| crystal | space group | case | theory | result |
|---|---|---|---|---|
| Pb3IF5 | No. 8 | - | PBE | density ρ 6.97 g/cc; energy above the convex hull of competing phases 34 meV per atom; E_coh per atom 3.82 eV/atom |
| Li2In2GeSe6 | Cc | gap: G0W0, wavelength: 589, thickness: 500 | r2SCAN+rVV10 with independent particles and G0W0's gap | variation of the optical absorption onset with polarisation 0.13 eV; α at λ = 589 nm 0.00 per μm; maximum theoretical power conversion efficiency (PCE) of a solar absorber layer 500 nm thick 2.8 %; IPA optical dielectric constant 5.59 |